First-principles data

## rock-salt SiC (Fm-3m)
non-SCC DFTB (tight binding) results
relative energy E_rel (reference: R3m structure): 894.7 meV/atom

## 2H-ZnS, initialized in the wurtzite phase
MACE-MPA-0 (machine-learned potential) results
relative energy E_rel (reference: R3m structure): 3.35 meV/atom